DFT results

monoclinic NaZrO(PO4) [C2/c] was studied in r²SCAN with spin–orbit coupling, where its valence spin splitting equals 0.00 meV, its valence spin splitting coefficient α equals 0.00 eV Å, its conduction spin splitting equals 0.00 meV and its conduction spin splitting coefficient α equals 0.00 eV Å.
Within r²SCAN+rVV10, ZnSbO2Cl [P21/m] is found to have a hole mass (at 15° from c) of 0.73 m_e, a hole mass (along b) of 0.97 m_e and a hole mass (at 15° from the normal to the bc plane) of 4.7 m_e.